formula  theory  remark  result
SrMg2Sb2 (10-11)/BaMg2Sb2 (10-11) interface  r²SCAN+rVV10  -  work of separation 1.04 J/m^2; shortest interatomic distance across the interface 2.86 Å; interface dipole (ID) 0.234 eV
P4/nmm PbBrF(001) on Cmcm InBr(010)  r²SCAN+rVV10  -  work of separation 0.198 J/m^2; shortest interatomic distance across the interface 3.52 Å; interface dipole (ID) -0.175 eV
Ba2Nb5O9 (001)/K2Te (111) interface  r²SCAN+rVV10  this method failed a lab check: work of separation  work of separation 0.482 J/m^2
ScAl3 (100)/ZnF2 (100) interface, coincidence cell 2  r²SCAN+rVV10  this method failed a lab check: work of separation  work of separation 1.77 J/m^2
C2/c BiVO4(010) on P63/mmc YCuO2(10-10)  r²SCAN+rVV10  -  work of separation 1.18 J/m^2; shortest interatomic distance across the interface 2.28 Å; interface dipole (ID) 1.24 eV
In (110)/B6O (01-12) interface  r²SCAN+rVV10  this method failed a lab check: work of separation  work of separation 2.14 J/m^2
zinc-blende BN (110)/In2O3 (110) interface  r²SCAN+rVV10  -  work of separation 2.09 J/m^2; shortest interatomic distance across the interface 1.48 Å; interface dipole (ID) 2.19 eV
ZnTe (110)/SrGd2O4 (001) interface  r²SCAN+rVV10  -  work of separation 0.525 J/m^2; shortest interatomic distance across the interface 1.93 Å; interface dipole (ID) 0.948 eV
NaBr (110)/hexagonal CdS (11-20) interface, coincidence cell 2  r²SCAN+rVV10  -  work of separation 0.364 J/m^2; shortest interatomic distance across the interface 2.76 Å; interface dipole (ID) -0.898 eV
SrCl2 (110)/ZnAl2S4 (110) interface  r²SCAN+rVV10  -  work of separation 0.502 J/m^2; shortest interatomic distance across the interface 2.38 Å; interface dipole (ID) -1.59 eV
Mg2Si (111)/SrCaSi (100) interface  r²SCAN+rVV10  -  work of separation 0.995 J/m^2; shortest interatomic distance across the interface 2.61 Å; interface dipole (ID) 1.16 eV
TaN (10−11) (ε-TaN structure) with a Re (0001) overlayer  r²SCAN+rVV10  -  work of separation 3.79 J/m^2; adhesion work (no more than twice the surface energy of the metal) 3.79 J/m^2; contact angle (CA) 79.5 degrees; separation between the metal and substrate slabs 1.53 Å
Na2S (111)/AgGaS2 (110) interface  r²SCAN+rVV10  -  work of separation 0.445 J/m^2; shortest interatomic distance across the interface 2.30 Å; interface dipole (ID) -2.52 eV
Ba2ZrO4 (001)/BaZrO3 (100) interface  r²SCAN+rVV10  -  work of separation 2.78 J/m^2; shortest interatomic distance across the interface 2.09 Å; interface dipole (ID) -1.58 eV
GaAs (110)/Ba3As14 (010) interface  r²SCAN+rVV10  -  work of separation 0.443 J/m^2; shortest interatomic distance across the interface 2.41 Å; interface dipole (ID) -0.0869 eV
GaP (111)A/hexagonal ZnS (0001)B [4H polytype] interface, coincidence cell 2  r²SCAN+rVV10  -  work of separation 2.32 J/m^2; shortest interatomic distance across the interface 2.26 Å; interface dipole (ID) -0.837 eV
ScS (100)/GaSb (110) interface  r²SCAN+rVV10  this method failed a lab check: work of separation  work of separation 0.739 J/m^2
CaSe (100)/GaAs (110) interface  r²SCAN+rVV10  -  work of separation 0.274 J/m^2; shortest interatomic distance across the interface 3.44 Å; interface dipole (ID) -0.202 eV
Fm-3m Li2O(111) on Cmc21 BaMgF4(010)  r²SCAN+rVV10  -  work of separation 0.523 J/m^2; shortest interatomic distance across the interface 1.85 Å; interface dipole (ID) -0.553 eV
ZrO2 (110) (polar orthorhombic hafnia structure) with a RuAl (110) overlayer  r²SCAN+rVV10  this method failed a lab check: a work of adhesion's change between two substrates  work of separation 1.76 J/m^2; adhesion work (no more than twice the surface energy of the metal) 1.76 J/m^2; contact angle (CA) 110 degrees
I4/mmm In(101) on P-3m1 Cs2PtC2(10-10)  r²SCAN+rVV10  this method failed a lab check: work of separation  work of separation 0.305 J/m^2
Ca (111)/Hf2S (10-12) interface, coincidence cell 4  r²SCAN+rVV10  -  work of separation 1.89 J/m^2; shortest interatomic distance across the interface 3.05 Å; contact potential -0.707 eV
Sr4As2O (001)/AlInN2 (010) [wurtzite (10-10)] interface  r²SCAN+rVV10  -  work of separation 1.24 J/m^2; shortest interatomic distance across the interface 2.40 Å; interface dipole (ID) -1.36 eV
AlN (10-10)/TeO2 (100) interface, coincidence cell 2  r²SCAN+rVV10  -  work of separation 2.02 J/m^2; shortest interatomic distance across the interface 1.78 Å; interface dipole (ID) 0.379 eV